Simulation summary

rev-vdW-DF2 run on montroydite (HgO) (Pnma), -2.4% uniaxial strain along [010] (remark: doubtful: two programs disagree under rev-vdW-DF2) finished: electron effective mass = 1.26 electron masses